Compound  System  Theory  Remark  Change in specific resistance relative to the clean grain boundary [fΩ m²]  RA product [fΩ m²]  Average probability of electron reflection [%]  Landauer conductance per unit cross-sectional area [×10¹⁵ S/m²]
C at the (3 -4 0)/(2 -11 10) Σ75 asymmetric GB (52.2°) of fcc Cu  most stable arrangement found, 2.09 solute atoms per nm²  PBEsol + Landauer transport  the same calculation in r2SCAN missed its lab check on pure metals' clean boundaries; may depend on the cell's size; may not be converged  0.111  0.307  26.4  0.8605
[1-10]-axis Σ11 (113) symmetric tilt CSL boundary with nitrogen solute atoms in body-centred cubic molybdenum  interstitial site, solute coverage 1.01 atoms/nm²  r2SCAN + Landauer transport  this method missed its lab check on pure metals' clean boundaries; may not be converged  -0.031  0.827  50.2  0.6076
S substituting for Al at the Σ9 (221)[1-10] symmetric tilt grain boundary in CsCl-type NiAl  4.06 solute atoms per nm²  LAK + Landauer transport  the same calculation in r2SCAN missed its lab check on pure metals' clean boundaries; a lower structure may exist; the solute changed the boundary's structure; may not be converged  0.15  1.33  58.4  0.4404
Σ11 (113)[1-10] symmetric tilt grain boundary of CaF2-structured CoSi2 with substitutional Mg on Co sites  areal solute density 1.07 atoms/nm²  LAK + Landauer transport  the same calculation in r2SCAN missed its lab check on pure metals' clean boundaries; may not be converged  -0.070  2.00  61.3  0.3072
Ni on the Si site at the (110) twin boundary in MnP-type NiSi  areal solute density 2.94 atoms/nm²  PBEsol + Landauer transport  the same calculation in r2SCAN missed its lab check on pure metals' clean boundaries; may not be converged  0.37  1.51  48.3  0.3188
hcp Ru (11-23)[1-100] symmetrical tilt grain boundary containing Si  solute in place of Ru, solute density per area 3.63 nm⁻²  r2SCAN + Landauer transport  this method missed its lab check on pure metals' clean boundaries; the solute changed the boundary's structure; may not be converged  0.169  0.819  58.8  0.7178
Zn substituting for Ti at the (011) twin boundary in C54 TiSi2  0.88 solute atoms per nm², with a the shortest axis and c the longest  PBEsol + Landauer transport  the same calculation in r2SCAN missed its lab check on pure metals' clean boundaries; may not be converged  0.403  1.19  42.0  0.3544
P substituting for Sc at the Σ3 (112)[1-10] symmetric tilt grain boundary in L12 Al3Sc  areal solute density 0.61 atoms/nm²  r2SCAN + Landauer transport  this method missed its lab check on pure metals' clean boundaries; may not be converged  0.030  1.81  50.5  0.2784